Task: estimate the r2SCAN result for a Pt$_{Ti}$ center in rutile titania in P4$_2$/mnm (spin state with total moment 0 μB for defect charge 0 and 1 μB for defect charge -1) (remark: depends on the cell's size; the host also self-traps holes; such values missed their lab check).
Answer: PL FWHM (0 K, hole capture, initial charge -1) 0.43 eV

Task: estimate the PBEsol on HSE06 geometries result for an Au$_{Sn}$ center in tetragonal rutile stannic oxide (charge -1, spin 1, about D2h symmetry, nucleus: O with 2 Sn at 2.02 Å and 1 Au at 2.16 Å, 2.16 Å from the atom with the most spin, mean of 4 alike) (remark: the ground state is unsure).
Answer: ¹⁷O hyperfine coupling (A$_{xx}$ + A$_{yy}$ + A$_{zz}$)/3 -41.5 MHz, A$_{dip}$(¹⁷O) (A∥ = A$_{iso}$ + 2A_dip) -12.2 MHz, ¹⁷O quadrupole coupling constant 7.56 MHz and spin density integrated over the atom's Voronoi cell 0.155 electrons

Task: estimate the HSE06 on r²SCAN+rVV10 geometries result for aluminum-doped wurtzite Zn$_{0.67}$Mg$_{0.33}$O (8.33% of the cation sites) with 4.17% compensating cation vacancies (unstressed, one Zn$_{26}$Mg$_{16}$Al$_4$O$_{48}$ SQS, uniform polarity inversion across the flat-layer hexagonal state) (remark: not checked against measurements).
Answer: switching barrier E$_b$ 40.5 meV per formula unit

Task: estimate the HSE06 ΔSCF on r²SCAN+rVV10 geometries result for a surface Hf atom (bonded to 6 O and H, and to Si of the adsorbate; 1.6 Å below the adsorbate-free surface's top heavy atom) beside intact adsorbed SiH2 on a-HfO$_2$ functionalized with OH at 6.7 groups/nm² (coverage 0.84 × 10¹⁴ cm⁻²) (remark: its lab check passed, but had no case like this; one small patch, and a learned potential made the glass; its calibration, in a metal, may not carry over; at best metastable, as a reacted form is lower; a bond of the surface opens; less sure for a transition metal in a compound).
Answer: E$_B$(Hf 4f7/2) (adsorbate-free surface E$_{vac}$ = 0, calibrated to one experimental line) 20.01 eV

Task: estimate the r²SCAN with HSE06 band edges result for a Sr$_{Ga}$ center in ordered Ga$_{0.25}$Al$_{0.75}$P in P$\bar{4}$3m (alloy with an ordered atomic arrangement) (remark: this method missed its lab check).
Answer: donor level (0/+1) above E$_v$ 0.20 eV, donor level (0/+1) below E$_c$ 2.11 eV, acceptor level (−1/0) above E$_v$ 0.75 eV and acceptor level (−1/0) below E$_c$ 1.55 eV

Q: What does r2SCAN give for a Ti$_{i}$ center in palladium silicide in P$\bar{6}$2m (remark: not checked against measurements)?
A: The E$_{sol}$(Ti) vs. bulk Ti is 0.05 eV.

Task: estimate the r2SCAN result for a Zn atom (bonded to 4 O; 2.00 Å from the defect) at an O vacancy (charge +2; the missing O was bonded to 4 Zn; nearest metals Zn at 2.0 Å, Zn at 2.1 Å, Zn at 2.1 Å, Zn at 2.3 Å and Ga at 3.3 Å) in a-InGaZnO (In:Ga:Zn = 5:1:6) (remark: such values missed their lab check; a learned potential made the glass).
Answer: C_Q (e²qQ/h) of ⁶⁷Zn 34.4 MHz and asymmetry η$_Q$ of the quadrupole coupling tensor 0.21

Q: What does rev-vdW-DF2 give for atomic N on the Ru(10-10) surface (the most weakly bound atom of an adsorbed layer of 4.3 N atoms/nm² (3 per cell), with the others left on the surface, most stable site)?
A: The maximal host-lattice displacement u$_{max}$ produced jointly by all N atoms in the cell is 0.19 Å and the host-lattice strain energy per cell due to all N atoms is 0.48 eV.